Task: estimate the HSE06 on r2SCAN+rVV10 geometries result for Gd-doped polar orthorhombic ZrO2 (Pca2₁) with Gd on 6.25% of cation sites and charge-compensating vacancies on 1.56% of O sites (film orientation (001), biaxial strain 0%, one Zr30Gd2O63 SQS, switching path: uniform, polar ↔ spacer layer swap) (remark: not checked against measurements).
Answer: barrier height for polarization switching 22.5 meV per formula unit

Task: estimate the r2SCAN+rVV10 result for α-quartz SiO2(0001) after exchange of 7.0 O/nm² for F at a F:O ratio of 2:1, starting from the bare siloxane termination (cell area 1.44 nm²) (remark: a rebuilt layer, which a real surface needn't reach).
Answer: mean Bader charge before the modification, lifted surface Si bonded to 3 F of the added atoms 3.35 e, mean Bader charge of lifted surface Si bonded to 3 F from the added atoms, after modification 3.39 e, mean d(Si–O) of intact back bonds before modification (lifted surface Si bearing 3 added F) 1.600 Å and average post-modification Si–O bond distance over the unbroken backbonds of lifted surface Si coordinated to 3 added F 1.594 Å

Task: estimate the CCSD(T)//PBE0-D3(BJ) result for the gas-phase reaction CH3C(CH3)NC(CH3)O → CH3C(CH3)NH + CH2CO (remark: not checked against measurements).
Answer: reaction enthalpy at 298 K 121.3 kJ/mol

Q: What does harmonic transition-state theory on RPBE//rev-vdW-DF2 give for the reaction Mo(cyclo[CCHCHCHCH])* → Mo* + cyclo[CCHCHCHCH]* on Mo(321)?
A: The log10 of the forward rate constant in s⁻¹ at 200 °C is 10.9, the log10 of the forward rate constant in s⁻¹ at 300 °C is 11.3, the log10 of the forward rate constant in s⁻¹ at 400 °C is 11.5 and the log10(k_rev/s⁻¹) at 300 °C, per site at unit coverages is 8.4.

Task: estimate the LC-ωPBE-D3(BJ)/SMD//B3LYP-D4 result for the breaking of the Si-Ge bond in a cluster model of SiGe, SiH2(OH)-Ge(GeH3)3, on reaction with HF2⁻ in the aqueous phase (associative attack at 1 molar etchant, with 3 more water molecules included explicitly) (remark: this method missed its lab check; ωB97M-V's barriers for Ge and SiGe are far above those from measured etch rates).
Answer: free energy of activation ΔG_act (25 °C, max. rise from reactants or any prior minimum) 61.2 kJ/mol and log10 of the pseudo-first-order Eyring rate constant per bond in s⁻¹ at 25 °C and 1 mol/L etchant 2.1

Q: What does r2SCAN ΔSCF on r2SCAN+rVV10 geometries give for a surface Zn atom (bonded to 3 O, and to C and Zn of the adsorbate; 1.5 Å below the adsorbate-free surface's top heavy atom) beside intact adsorbed ZnMe2 on pristine surface of amorphous InGaZnO4 (at a coverage of 0.86/nm²) (remark: its lab check passed, but had no case like this; one small patch, and a learned potential made the glass; its calibration, in a metal, may not carry over; at best metastable, as a reacted form is lower)?
A: The Zn 2p3/2 binding energy (referenced to the vacuum level of the adsorbate-free surface, calibrated to one measured line) is 1027.49 eV.

Task: estimate the r2SCAN result for interstitial H in a non-crystalline In-Ga-Zn mixed oxide (In:Ga:Zn = 3:2:1 by moles of metal) (charge state +1, H forms a hydroxyl on an O with one Ga (2.02 Å) and two In neighbours (2.17, 2.21 Å), nearest other O 1.68 Å from H) (remark: a learned potential made the glass; this method's wavenumbers just missed their lab check).
Answer: harmonic O–H stretch wavenumber 3098 cm-1, O–H bond distance 0.994 Å and q_Bader(H) 0.62 e

Task: estimate the PBE0-D3(BJ)//ωB97X-D3(BJ) result for an intermediate of the gas-phase ligand exchange Al(N(CH3)2)3 + BH3 → AlH(N(CH3)2)2 + BH2N(CH3)2 (S = 0, new bonds formed and old bonds not yet broken) (remark: not checked against measurements).
Answer: enthalpy change from the free reactants at 298 K -194.0 kJ/mol

Q: What does r2SCAN give for AlN (P63mc) (wurtzite structure, under a constant hydrostatic pressure of 4 GPa, in tension along [2-1-10], other stresses relaxed, stress and strain counted from the hydrostatic state)?
A: The tensile stress (true) at 15% extension is 34.4 GPa and the tensile stress (true) at 16.2% extension is 34.3 GPa.

Q: What does PBEsol + Boltzmann transport with a constant relaxation time give for Ca2In (Pnma) (r2SCAN structure, axes b < a < c) (remark: the same calculation in r2SCAN missed its lab check on Hall coefficients for a constant mean free path)?
A: The 295 K ordinary Hall coeff. (low field, B along a, − for electrons, + for holes) is -12.2 ×10⁻¹⁰ m³/C, the weak-field ordinary Hall coefficient at 295 K with the magnetic field along the b axis is -10.9 ×10⁻¹⁰ m³/C, the R_H (ordinary, B → 0, B ∥ c, T = 295 K, negative if electron-like) is -13.9 ×10⁻¹⁰ m³/C and the ordinary R_H at 295 K (low-field limit, directional average, negative if electron-like) is -12.4 ×10⁻¹⁰ m³/C.

Q: What does harmonic transition-state theory on RPBE//rev-vdW-DF2 give for the reaction SiN(C(CH3)(NCH(CH3)2))(CH(CH3)2)* → iPr-amd* + Si* on Si-terminated CoSi2(111) (iPr-amd: N,N'-diisopropylacetamidinate) (remark: a much lower path may exist)?
A: The log10 of the forward rate constant in s⁻¹ at 200 °C is -8.4, the log10 of the forward rate constant in s⁻¹ at 300 °C is -4.6, the log10 of the forward rate constant in s⁻¹ at 400 °C is -2.0 and the log10(k_rev/s⁻¹) at 300 °C, per site at unit coverages is 5.2.

Q: What does HISS give for Al in place of Ga with additional H near the interface of amorphous SiO2 atop amorphous InGaZnO4 in model 2 (depth in a-InGaZnO4 = 2.3 Å, relative to interface 1) (remark: one site in one model; not checked against measurements)?
A: The energy gain on capture of a free H atom (positive if bound), Fermi level at the a-InGaZnO4 valence band maximum is 5.93 eV, the energy required to remove the H atom to a free atom, with the Fermi level at midgap of amorphous InGaZnO4 is 4.15 eV and the energy released on binding a free H atom, with the Fermi level at the conduction-band minimum of amorphous InGaZnO4 is 2.38 eV.

Task: estimate the B2GP-PLYP-D3(BJ)//ωB97X-D3(BJ) result for the CO⁺ + Rh(CO)2(NO) + 2e⁻ fragmentation channel of gas-phase Rh(CO)3(NO) under electron impact (remark: not checked against measurements).
Answer: 0 K thermochemical threshold energy 15.60 eV

Task: estimate the r2SCAN-D4//PBE0-D3(BJ) result for the gas-phase reaction PdMe2(PMe3)2 → PdMe2(PMe3) + PMe3 (remark: not checked against measurements).
Answer: bond dissociation enthalpy at 298 K 144.9 kJ/mol

Q: What does LAK on r2SCAN geometries give for the nearest metal to an H on metal at an O vacancy holding one H (charge +1) in amorphous 10:1:1 indium-gallium-zinc oxide (remark: such values missed their lab check, which had only other elements; a learned potential made the glass)?
A: The ¹¹⁵In NMR quadrupolar coupling magnitude abs(C_Q), averaged over 11 In sites is 169 MHz, the ¹¹⁵In nuclear quadrupole coupling constant C_Q (absolute value, minimum over 11 indium sites) is 61 MHz, the magnitude of the ¹¹⁵In NQCC C_Q, highest of 11 In-occupied sites is 317 MHz, the SD (1σ) of abs(C_Q) for ¹¹⁵In over 11 In sites is 81 MHz, the size of the quadrupole coupling C_Q of ¹¹⁵In (mean over the 7 sites where it's bonded to 4 O and 1 H) is 192 MHz and the size of the quadrupole coupling C_Q of ¹¹⁵In (mean over the 3 sites where it's bonded to 5 O and 1 H) is 151 MHz.

Q: What does PBEsol give for antipolar o-Hf0.5Zr0.5O2 (Pbca) with Ge substituted at 6.25% of the cation sites (polar-phase (001) in-plane lattice, ε_∥ = -2%, this phase in its lowest-energy epitaxial orientation, single quasirandom Hf15Zr15Ge2O64 supercell) (remark: not checked against measurements)?
A: The ΔE vs. polar Pca21 film is -10.8 meV per formula unit.

Task: estimate the ωB97X-D3(BJ) result for gaseous AsH3⁺ (doublet, cation of: arsine).
Answer: zero-point energy 0.604 eV

Task: estimate the r2SCAN-D4//ωB97X-D3(BJ) result for dissociative electron capture by TiCl3(O2CH) in the gas phase giving TiCl3 + O2CH⁻ (remark: not checked against measurements).
Answer: 0 K thermochemical threshold energy 0.82 eV

Q: What does r2SCAN+rVV10 give for a 4-atom Ni cluster on monolayer WS2 (lowest form found, unreacted with the surface) (remark: this method missed its lab check)?
A: The binding energy per atom relative to isolated adatoms (positive = bound) is 0.13 eV, the ΔE for detaching one adatom to infinite separation on the surface is 0.18 eV, the formation energy per atom relative to the bulk metal is 1.73 eV, the per-atom atomization energy of the supported cluster, to free atoms and the bare surface is 3.12 eV and the fragmentation energy into adsorbed clusters of 2 and 2 atoms is 0.33 eV.

Task: estimate the r2SCAN result for W on the Ti site at the (113) twin boundary in C54 TiSi2 (most stable site, one solute atom per 0.72 nm², with a the shortest axis and c the longest).
Answer: shortest W-Si distance from the solute 2.47 Å, shortest W-Ti distance from the solute 3.11 Å, atoms-in-molecules (AIM) charge of the W solute atom -0.01 e and W solute Voronoi volume 14.3 Å³

Task: estimate the r2SCAN+rVV10 result for an S atom (bonded to 3 Cu of the surface) of adsorbed atomic S on pristine copper (111) substrate (at a coverage of 1.14/nm²).
Answer: minimum S–Cu bond distance to the substrate 2.20 Å, length of the longest bond from sulfur to surface copper 2.21 Å and perpendicular height above the outermost heavy atom of the adsorbate-free substrate 1.6 Å

Q: What does RPBE give for a Si dangling bond (backed by two Si and one O) near the interface of SiO2 on Si0.75Ge0.25(001) strained to Si (0.7 Å into the Si0.75Ge0.25 from interface 2, total charge 0, reaction: Si• + H2 → Si-H + H) (remark: one path at one site in one model; the released atom ends up bonded, not free; the same calculation in HSE06 missed its lab check)?
A: The relative energy of the initial state (zero: separated neutral dangling bond and H2 gas molecule) is 0.86 eV, the transition-state energy, E_TS, with the bare neutral dangling bond and H2 in the gas phase as the energy zero is 1.21 eV, the final-state energy relative to the isolated neutral dangling bond and gas-phase H2 is 0.80 eV and the reaction energy referenced to isolated reactants, with the products fully separated is 1.44 eV.

Q: What does HSE06-D3(BJ)//r2SCAN+rVV10 give for the reaction Cl* + H* → HCl(g) (recombinative desorption) at the two atoms of one dimer (Si-Cl and Si-H) on otherwise clean Si(001)-2×1 with one P atom in the nearest like top site not bonded to the site (surface supercell of 2.36 nm²) (remark: r2SCAN+rVV10 missed its lab check on barriers; no saddle was found)?
A: The reaction barrier is 2.88 eV.

Q: What does rev-vdW-DF2 give for Ni_Rh in the outermost atomic layer of Rh(110)?
A: The h_Ni above the clean-surface top atomic plane is -0.11 Å, the deviation of the nickel atom from the regular lattice position is 0.11 Å, the shortest Ni–Rh distance is 2.49 Å, the Bader charge of the nickel atom is 0.13 e and the maximum host-atom displacement is 0.02 Å.